Fe4GaTi3 (P4/mmm), +3% (001) biaxial strain
functional: r²SCAN
energy relative to the unstrained cell: 27.43 meV/atom
mean in-plane stress, positive in tension: 11.79 GPa

CdPd7 (Fm-3m), +2.4% biaxial (110) strain at constant perpendicular cell length
functional: GFN1-xTB (tight binding)
energy relative to the unstrained cell: 15.17 meV/atom
mean in-plane stress, positive in tension: 5.552 GPa

CdGeMg (F-43m), +0.75% strain applied along the [111] axis
functional: GGA-PBEsol
energy relative to the unstrained cell: 0.084 meV/atom
uniaxial stress, positive in tension: 0.306 GPa

AsSe4Tl3Zn (P1), +0.5% (001) biaxial strain
functional: r²SCAN
energy relative to the unstrained cell: 0.206 meV/atom
mean in-plane stress, positive in tension: 0.268 GPa

Hg3Te7Zn4 (R3m), -4.5% biaxial (0001) strain at constant perpendicular cell length
functional: Stillinger-Weber (force field)
energy relative to the unstrained cell: 43.97 meV/atom
mean in-plane stress, positive in tension: -5.507 GPa

hexagonal Ni3Sn, +3% strain applied along the [11-20] axis
functional: PET-MAD-S 1.6 (machine-learned potential)
energy relative to the unstrained cell: 5.705 meV/atom
uniaxial stress, positive in tension: 4.609 GPa

chalcopyrite AlCuSe2, +1% strain along [001], no Poisson relaxation
functional: SevenNet-l3i5 (machine-learned potential)
energy relative to the unstrained cell: 0.614 meV/atom
uniaxial stress, positive in tension: 0.880 GPa

HfRh5 (Cmmm), +1.5% (100) biaxial strain
functional: PET-OMAD-S (machine-learned potential)
energy relative to the unstrained cell: 6.880 meV/atom
mean in-plane stress, positive in tension: 5.043 GPa

Cs2KSnOF5 (I4mm), -1.6% uniaxial strain along [110]
functional: GGA-PBEsol
energy relative to the unstrained cell: 1.096 meV/atom
uniaxial stress, positive in tension: -1.096 GPa

TbTe (Fm-3m), -1% (110) biaxial strain
functional: MACE-MPA-0 (machine-learned potential)
energy relative to the unstrained cell: 1.714 meV/atom
mean in-plane stress, positive in tension: -0.948 GPa

Ga5LuNi (P4/mmm), +1.5% (001) biaxial strain
functional: PET-MAD-S 1.6 (machine-learned potential)
energy relative to the unstrained cell: 3.370 meV/atom
mean in-plane stress, positive in tension: 2.116 GPa

Ca3CuRh (P21/m), +1.6% biaxial (100) strain at constant perpendicular cell length
functional: r²SCAN
energy relative to the unstrained cell: 3.607 meV/atom
mean in-plane stress, positive in tension: 1.552 GPa

HfPbS3 (R3c), -2.4% biaxial (0001) strain at constant perpendicular cell length
functional: r²SCAN
remark: doubtful: two programs disagree under PBEsol
energy relative to the unstrained cell: 18.93 meV/atom

Hg3Se2Te (Cmc21), -2% strain applied along the [001] axis
functional: r²SCAN
energy relative to the unstrained cell: 2.303 meV/atom
uniaxial stress, positive in tension: -1.137 GPa

chalcopyrite-type GeP2Zn, -0.5% (110) biaxial strain
functional: PET-OMat-S (machine-learned potential)
energy relative to the unstrained cell: 0.495 meV/atom
mean in-plane stress, positive in tension: -0.821 GPa

RaN2 (C2/c), +0.75% biaxial strain in the (010) plane
functional: PET-MAD-S 1.6 (machine-learned potential)
energy relative to the unstrained cell: 0.335 meV/atom
mean in-plane stress, positive in tension: 0.357 GPa

Bi2Cl8Hg3S2 (C2/m), +1.6% biaxial (100) strain at constant perpendicular cell length
functional: rev-vdW-DF2
energy relative to the unstrained cell: 2.078 meV/atom
mean in-plane stress, positive in tension: 0.960 GPa

gurimite (Ba3O8V2), -1% (0001) biaxial strain
functional: PET-OMat-S (machine-learned potential)
energy relative to the unstrained cell: 1.160 meV/atom
mean in-plane stress, positive in tension: -1.124 GPa

CdGaSSb (R3m), +3% (11-20) biaxial strain
functional: r²SCAN
energy relative to the unstrained cell: 15.99 meV/atom
mean in-plane stress, positive in tension: 3.168 GPa

cubic CaO3Si perovskite, -1.5% (001) biaxial strain
functional: SevenNet-0 (machine-learned potential)
energy relative to the unstrained cell: 4.194 meV/atom
mean in-plane stress, positive in tension: -4.838 GPa

ordered In0.75Ga0.25As0.5Sb0.5 (Amm2), +2% biaxial (010) strain at constant perpendicular cell length
functional: GGA-PBEsol
energy relative to the unstrained cell: 8.222 meV/atom
mean in-plane stress, positive in tension: 2.130 GPa

Ag6Al5Ti (Cmmm), +1% (001) biaxial strain
functional: SevenNet-0 (machine-learned potential)
energy relative to the unstrained cell: 0.730 meV/atom
mean in-plane stress, positive in tension: 0.673 GPa

AsCd6Cs3P5Rb3 (P31m), -2.25% strain along [1-100], no Poisson relaxation
functional: r²SCAN
energy relative to the unstrained cell: 4.871 meV/atom
uniaxial stress, positive in tension: -2.049 GPa

Mg2Ge2P3As (Pm), -2% uniaxial strain along [001]
functional: SevenNet-0 (machine-learned potential)
energy relative to the unstrained cell: 1.236 meV/atom
uniaxial stress, positive in tension: -0.832 GPa